Simulation summary

Task: estimate the DFT-PBEsol result for the (100) surface of MnFe5 in C2/m (10.2 Å film).
Answer: work function 4.4 eV

Task: estimate the DFT-PBEsol result for a neutral N vacancy (site 3 of 6) in ScGa2Al3N6 in Cm (36-atom cell).
Answer: theoretical maximum gap around the Fermi energy 1.553 eV and theoretical energy separation between the highest filled and lowest empty states 0.000 eV

Q: What does DFT-PBE give for HfTa2Ge4Si2 in #3 (remark: doubtful: it includes the strain energy of another functional's geometry)?
A: The enthalpy of formation is -0.3 eV per atom.

Q: What does RPBE give for a neutral Vac_Nb center in Li2TaNbO6 in #146 (40-atom host supercell)?
A: The maximum spin magnetic moment on a single atom is 0.950 μB.